Cu6Co8RuFe (Fmmm, No. 69) / DFT (r2SCAN) (remark: doubtful: it includes the strain energy of another functional's geometry) / energy of mixing from RuCo4Cu3 and FeCo4Cu3 in the Pmmm structure -1.506 meV/atom